Computed values

tetragonal AuPO₄ (space group I4̄)
functional: MACE-MPA-0 (machine-learned potential)
single-crystal elastic constant C44: 25.51 GPa
ν_VRH: 0.202
longitudinal wave speed cL in a polycrystal: 4.105 km s⁻¹
vt (polycrystal): 2.510 km s⁻¹
elastic Debye temperature θD: 346.4 K

tetragonal Zr₃Pd₄Bi₂As₂ (space group I4̄2m)
functional: DFT (PBEsol)
single-crystal elastic constant C44: 41.82 GPa
highest zone-center phonon frequency of the computed cell: 230.7 cm-1
alloy formation enthalpy from the I4̄2m parent compounds Zr₃Pd₄As₄ and Zr₃Pd₄Bi₄: 40.81 meV atom⁻¹
ν_VRH: 0.349
longitudinal wave speed cL in a polycrystal: 4.256 km s⁻¹
vt (polycrystal): 2.048 km s⁻¹

hexagonal Be₂Nb (space group P6/mmm)
functional: PET-MAD-S 1.6 (machine-learned potential)
single-crystal elastic constant C44: 146.2 GPa
ν_VRH: 0.211
longitudinal wave speed cL in a polycrystal: 7.341 km s⁻¹
vt (polycrystal): 4.445 km s⁻¹
elastic Debye temperature θD: 647.8 K

hexagonal Ti₆PtAs₂ (space group P6̄2m)
functional: PET-OMat-S (machine-learned potential)
single-crystal elastic constant C44: 68.29 GPa
ν_VRH: 0.321
longitudinal wave speed cL in a polycrystal: 5.469 km s⁻¹
vt (polycrystal): 2.811 km s⁻¹
elastic Debye temperature θD: 367.9 K

hexagonal K₃As (space group P6₃/mmc)
functional: PET-OMAD-S (machine-learned potential)
single-crystal elastic constant C44: 5.09 GPa
ν_VRH: 0.289
longitudinal wave speed cL in a polycrystal: 3.179 km s⁻¹
vt (polycrystal): 1.730 km s⁻¹
elastic Debye temperature θD: 173.3 K

tetragonal Zr₂AgAl (space group P4/mmm)
functional: EAM (force field)
single-crystal elastic constant C44: 35.68 GPa
ν_VRH: 0.401
longitudinal wave speed cL in a polycrystal: 4.422 km s⁻¹
vt (polycrystal): 1.796 km s⁻¹
elastic Debye temperature θD: 221.0 K

rhombohedral Hg₄ZnSSe₄ (space group R3m)
functional: Stillinger-Weber (force field)
single-crystal elastic constant C44: 17.49 GPa
ν_VRH: 0.338
longitudinal wave speed cL in a polycrystal: 3.340 km s⁻¹
vt (polycrystal): 1.653 km s⁻¹
elastic Debye temperature θD: 185.7 K

Ba2FeAg (space group R3m)
functional: MACE-MPA-0 (machine-learned potential)
single-crystal elastic constant C44: 3.36 GPa
highest zone-center phonon frequency of the computed cell: 160.8 cm-1
ν_VRH: 0.280
longitudinal wave speed cL in a polycrystal: 2.238 km s⁻¹
vt (polycrystal): 1.237 km s⁻¹
elastic Debye temperature θD: 119.8 K

HfHgTe2 (space group P3m1)
functional: DFT (PBEsol)
single-crystal elastic constant C44: -4.98 GPa

trigonal HgCd₃S₂Te₂ (space group P3m1)
functional: MACE-MPA-0 (machine-learned potential)
single-crystal elastic constant C44: 11.69 GPa
ν_VRH: 0.347
longitudinal wave speed cL in a polycrystal: 3.167 km s⁻¹
vt (polycrystal): 1.534 km s⁻¹
elastic Debye temperature θD: 162.4 K

BaErB2O6 (space group R-3)
functional: SevenNet-0 (machine-learned potential)
single-crystal elastic constant C44: 18.79 GPa
ν_VRH: 0.344
longitudinal wave speed cL in a polycrystal: 4.434 km s⁻¹
vt (polycrystal): 2.165 km s⁻¹
elastic Debye temperature θD: 296.0 K

tetragonal Nb₃WMo₄ (space group P4/mmm)
functional: MACE-MPA-0 (machine-learned potential)
single-crystal elastic constant C44: 59.30 GPa
ν_VRH: 0.351
longitudinal wave speed cL in a polycrystal: 6.172 km s⁻¹
vt (polycrystal): 2.953 km s⁻¹
elastic Debye temperature θD: 387.3 K

rhombohedral Ti₃Al₂ (space group R3̄m)
functional: PET-OMat-S (machine-learned potential)
single-crystal elastic constant C44: 59.81 GPa
ν_VRH: 0.325
longitudinal wave speed cL in a polycrystal: 6.552 km s⁻¹
vt (polycrystal): 3.333 km s⁻¹
elastic Debye temperature θD: 436.3 K

tetragonal ZrIn₂Zn (space group I4/mmm)
functional: PET-OMat-S (machine-learned potential)
single-crystal elastic constant C44: 42.30 GPa
ν_VRH: 0.302
longitudinal wave speed cL in a polycrystal: 3.887 km s⁻¹
vt (polycrystal): 2.070 km s⁻¹
elastic Debye temperature θD: 249.0 K

tetragonal Zr₂AgAs₄ (space group P4̄m2)
functional: PET-OMat-S (machine-learned potential)
single-crystal elastic constant C44: 36.92 GPa
ν_VRH: 0.305
longitudinal wave speed cL in a polycrystal: 4.576 km s⁻¹
vt (polycrystal): 2.425 km s⁻¹
elastic Debye temperature θD: 296.6 K

cubic RbBaHgBi (space group F4̄3m)
functional: DFT (PBEsol)
single-crystal elastic constant C44: 17.09 GPa
ν_VRH: 0.246
longitudinal wave speed cL in a polycrystal: 2.430 km s⁻¹
vt (polycrystal): 1.410 km s⁻¹
elastic Debye temperature θD: 139.8 K